Simulation summary

Formula	Case	Functional	Remark	Result
SiBrCH3(ads) → CH3(ads) + SiBr(ads) on Si-terminated t-WSi2(112)	-	r2SCAN+rVV10//rev-vdW-DF2	not checked against measurements	ΔE_r (each adsorbed species calculated separately) -0.18 eV
CHOH* dissociation to CH* + OH* on NbSi2(10-12)-Si	-	rev-vdW-DF2	not checked against measurements; the surface itself rearranges	ΔE_r (each adsorbed species calculated separately) -1.91 eV
amorphous Si2N2O surface terminated with 1.7 NH2, 3.4 OH and 3.4 NH groups per nm²	reaction O-H* + GeCl4 → O-GeCl3* + HCl, slab cell with a surface area of 1.18 nm²	optB88-vdW//r2SCAN+rVV10	not checked against measurements; its edge-sharing tetrahedra may be unusually reactive; one patch of a glass that a learned potential made; the slab has a lower form	E(separated products) − E(separated reactants) -0.18 eV
clean Ru(0001)	reaction MoCl5 → MoCl4* + Cl* at a full inhibitor layer of trimethoxy(propyl)silane (bound by Si(nPr)(OMe)3 → SiC6H15O3* + ½ H2; 1.9 per nm²), slab cell with a surface area of 1.57 nm²	r2SCAN+rVV10	not checked against measurements; the inhibitors move aside, over an unknown barrier	final-state energy with products adsorbed, relative to reactants at infinite separation -4.68 eV
the reaction SiH2N(CH3)2* → SiHN(CH3)2* + H* on Si-terminated TiSi(210) (axes b < c < a)	-	RPBE//rev-vdW-DF2	not checked against measurements	ΔE_r (each adsorbed species calculated separately) 0.14 eV
BPSG (Si28B6P4O75 model, Si:B:P = 14:3:2)	reaction P-O + H2O → P-OH + H-O of one molecule with one P-O bond, lowest identified by screening such bonds	PBE0-D3(BJ) on r2SCAN+rVV10 geometries	the same calculation in r2SCAN+rVV10 missed its lab check on reaction energies; the glass is a bond-switching model	Δ_rE relative to the infinitely separated molecule and glass, negative if exoergic -0.71 eV
clean Ge(001)-(2×1) apart from the reaction site	reaction GeH2* → Ge* + H2(g) (elimination from an adsorbed fragment; the group's H leaves with one of its own H atoms) bridging neighbouring atoms of two dimers in one row (Ge and Ge), lateral cell area of 2.56 nm²	rev-vdW-DF2//r2SCAN+rVV10	not checked against measurements; other bonds change too; the surface rearranged as it relaxed	energy of reaction to the separated products 0.22 eV; E_rxn, adsorbed final state, no desorption 0.86 eV
the reaction CH3C(O)2CC(CH2)O* → CH3C(O)O* + CH2C(C)O* on Mo(111)	-	r2SCAN+rVV10//rev-vdW-DF2	not checked against measurements	ΔE_r (each adsorbed species calculated separately) -0.62 eV
elementary step NH2CH2CH2NH2* → NH2CH2CH2NH* + H* at the Al/Ni-terminated (110) surface of NiAl	-	r2SCAN+rVV10//rev-vdW-DF2	not checked against measurements	ΔE_r (each adsorbed species calculated separately) -0.20 eV
elementary step AlH2Br* → AlHBr* + H* on the Al-terminated (110) surface of γ-TiAl	-	rev-vdW-DF2	this method puts whole depositions too far uphill; a bond is so stretched that an adsorbate may be little more than its pieces	ΔE_r (each adsorbed species calculated separately) -0.27 eV
clean Cu(111)	reaction SiMe2(nBu)(NMe2) → C8H20NSi* + H* (by C-H scission; SiMe2(nBu)(NMe2) = butyl(dimethylamino)dimethylsilane), slab cell with a surface area of 1.48 nm²	r2SCAN+rVV10	not checked against measurements	E(adsorbed products) − E(separated reactants), with the surface annealed -1.04 eV
elementary step RhF* → Rh* + F* on Rh(111) in the presence of 4.0 preadsorbed I* per nm²	lateral cell area: 1.01 nm²	RPBE//rev-vdW-DF2	this method puts whole depositions too far uphill	ΔE_r (each adsorbed species calculated separately) 0.28 eV
OH-terminated amorphous Al2O3 (7.2 OH nm⁻²)	reaction O-H* + Hf(NMe2)4 → O-Hf(NMe2)3* + HNMe2 (Hf(NMe2)4 = tetrakis(dimethylamido)hafnium) at a full inhibitor layer of acetylacetone (enol) (bound by Hacac + OH* → C5H7O2* + H2O; 3.6 per nm²), less one molecule per cell,, slab cell with a surface area of 1.11 nm²	ωB97M-V//r2SCAN+rVV10	not checked against measurements; one patch of a glass that a learned potential made; the separated products may be too high; the slab has a lower form	E(separated products) − E(separated reactants) -0.61 eV
amorphous Si3N4 with 4.3 NH2 and 4.3 NH per nm²	reaction N-H* + GeCl4 → N-GeCl3* + HCl, 1.16 nm² cell	r2SCAN+rVV10	not checked against measurements; its edge-sharing tetrahedra may be unusually reactive; one patch of a glass that a learned potential made; the adsorbed by-product has given its proton to another atom; the slab has a lower form	final-state energy with products adsorbed, relative to reactants at infinite separation -0.47 eV; E_des of the gaseous product 0.41 eV
HfO2 (amorphous)	reaction Hf-O + HF → Hf-F + H-O of one molecule with one Hf-O bond, one typical reaction site, bond length 2.17 Å, first shell of the attacked Hf: 7 O, of the leaving O: 4 Hf at 101°, 106° and 130° to the bond	r2SCAN on r2SCAN+rVV10 geometries	the same calculation in r2SCAN+rVV10 missed its lab check on reaction energies; a learned potential made the glass; other bonds change too; the search is unsure in glasses with a metal; the molecule splits at another bond first; the attacked bond doesn't fully break	Δ_rE relative to the infinitely separated molecule and glass, negative if exoergic 0.17 eV
reaction ring-C6* → chain-C6* on Al-terminated θ-CuAl2(001)	chain-C6: a chain of bare carbon atoms, ring-C6: a ring of bare carbon atoms	r2SCAN+rVV10//rev-vdW-DF2	not checked against measurements; the surface itself rearranges	ΔE_r (each adsorbed species calculated separately) -1.03 eV
organosilicate glass (SiCOH) with one methyl group to each Si (modelled as Si22C22O33H66)	reaction Si-O + H2 → Si-H + H-O of one molecule with one Si-O bond, at one 1.63 Å bond picked as typical, with the attacked Si bonded to 3 O and 1 C, and the leaving O to 2 Si at an angle of 148° to the bond	r2SCAN+rVV10	this method missed its lab check on reaction energies; the glass is a bond-switching model	Δ_rE relative to the infinitely separated molecule and glass, negative if exoergic 1.27 eV
otherwise H-passivated Si(001)-2×1 surface	reaction Br* + H* → HBr(g) (recombinative desorption) at the two atoms of one dimer (Ge-Br and Ge-H), lateral cell area of 2.36 nm²	HSE06-D3(BJ)//r2SCAN+rVV10	not checked against measurements	energy of reaction to the separated products 2.42 eV; E_rxn, adsorbed final state, no desorption 1.96 eV; desorption energy of the gas-phase product 0.46 eV
model native oxide of Cu: Cu2O(100), bridging OH coverage 5.6 per nm²	reaction Hf(OtBu)4 → Hf(OtBu)3* + OtBu* (with further changes of bonds; Hf(OtBu)4 = tetrakis(tert-butoxo)hafnium), slab cell with a surface area of 1.43 nm²	r2SCAN+rVV10	not checked against measurements; other bonds change too	E(adsorbed products) − E(separated reactants), with the surface annealed -1.49 eV
HBr* + O* → OH* + Br* step on the Si-terminated (112) facet of tetragonal MoSi2	-	RPBE//rev-vdW-DF2	not checked against measurements	ΔE_r (each adsorbed species calculated separately) -1.95 eV
clean Si(001)-2×1	reaction 2 Bi (top layer) → Bi2(g) + a dimer vacancy (desorption of a group V dimer) at the two atoms of one dimer (bare Bi and bare Bi), 2.36 nm² cell	RPBE//r2SCAN+rVV10	not checked against measurements; its electronic state is in doubt	energy of reaction to the separated products 4.24 eV
wurtzite CoO(0001) with 5.7 bridging OH per nm² (a model of cobalt's native oxide)	reaction Ru(tmm)(CO)3 → Ru(tmm)(CO)2* + CO (Ru(tmm)(CO)3 = tricarbonyl(trimethylenemethane)ruthenium), 1.40 nm² cell	r2SCAN+rVV10	not checked against measurements	final-state energy with products adsorbed, relative to reactants at infinite separation 0.40 eV; E(separated products) − E(separated reactants) 0.48 eV; E_des of the gaseous product 0.08 eV
decomposition of adsorbed CoH(PF2)(PF3)2 to adsorbed CoH(PF3)2 and adsorbed PF2 on Al/Co-terminated CoAl(110)	-	r2SCAN+rVV10//rev-vdW-DF2	this method puts whole depositions too far uphill; the program warned about an electronic state; the slab's lower magnetic state isn't used	ΔE_r (each adsorbed species calculated separately) 0.12 eV
OH-terminated amorphous InGaZnO4 (6.9 OH nm⁻²)	reaction C3H9OSi* + H* → C3H10OSi at a full inhibitor layer of (dimethylamino)trimethylsilane (bound by SiMe3(NMe2) + H* → SiC3H9* + C2H7N; 3.4 per nm²), slab cell with a surface area of 1.16 nm²	r2SCAN+rVV10	this method missed its lab check on layers' densities and losses; one patch of a glass that a learned potential made; the slab has a lower form	heat of reaction at the DFT energy level (ΔE), to adsorbed products 1.40 eV; ΔE_rxn (separated products) 2.88 eV; E_des of the gaseous product 1.48 eV
dissociation of adsorbed Si3H8 into adsorbed SiH3SiH2SiH2 and an adsorbed H atom on Si-terminated PtSi(011) (axes b < a < c)	-	rev-vdW-DF2	not checked against measurements	ΔE_r (each adsorbed species calculated separately) -1.37 eV
fluorosilicate glass (SiOF) with 7% F (modelled as Si36F8O68)	reaction Si-O + HF → Si-F + H-O of one molecule with one Si-O bond, mean over 3 typical bonds	PBE0-D3(BJ) on r2SCAN+rVV10 geometries	the same calculation in r2SCAN+rVV10 missed its lab check on reaction energies; the glass is a bond-switching model	Δ_rE relative to the infinitely separated molecule and glass, negative if exoergic 0.06 eV
amorphous SiO2 with 4.1 OH per nm²	reaction O-H* + HfI4 → O-HfI3* + HI at a full inhibitor layer of butylphosphonic acid (bound by BuPO3H2 + OH* → PC4H10O3* + H2O; 3.4 per nm²), less one molecule per cell,, 1.45 nm² cell	r2SCAN+rVV10	not checked against measurements; one patch of a glass that a learned potential made; the slab has a lower form	final-state energy with products adsorbed, relative to reactants at infinite separation -0.64 eV
model native oxide of W: a-WO3, 4.1 OH nm⁻²	reaction O-H* + Ru(EtCp)2 → O-Ru(EtCp)* + EtCpH (Ru(EtCp)2 = bis(ethylcyclopentadienyl)ruthenium) at a full inhibitor layer of acetic acid (bound by AcOH + OH* → C2H3O2* + H2O; 3.4 per nm²), less one molecule per cell,, slab cell with a surface area of 1.46 nm²	rev-vdW-DF2//r2SCAN+rVV10	not checked against measurements; one patch of a glass that a learned potential made	final-state energy with products adsorbed, relative to reactants at infinite separation 0.26 eV
Si(100)(2×1)-H, one H atop each dimer atom	etch step (*Si)2SiH2 + H(g) → (*Si)SiH3 + *Si• (H• breaking the Si-Si back bond; once the site has reacted with 1 H2), A = 1.18 nm² per surface cell	HSE06-D3(BJ)//r2SCAN+rVV10	not checked against measurements	ΔE_rxn (separated reactants → product) -1.00 eV
the reaction CoCl2* + H* → CoCl* + HCl* on Si-terminated CoSi2(111)	-	optB88-vdW//rev-vdW-DF2	this method puts whole depositions too far uphill	ΔE_r (each adsorbed species calculated separately) 0.97 eV
H loss from cyclo[C(CCH)CCHCHCH]* to the surface, giving cyclo[C(CCH)CCCHCH]* + H*, on Ir(211)	-	RPBE//rev-vdW-DF2	not checked against measurements	ΔE_r (each adsorbed species calculated separately) -0.04 eV
otherwise bare Si(001)-(2×1) with one P atom immediately beneath the site	reaction H* + H* → H2(g) (recombinative desorption) at the two atoms of one dimer (Si-H and Si-H), lateral cell area of 2.36 nm²	rev-vdW-DF2//r2SCAN+rVV10	not checked against measurements	energy of reaction to the separated products 1.83 eV; E_rxn, adsorbed final state, no desorption 1.75 eV; desorption energy of the gas-phase product 0.08 eV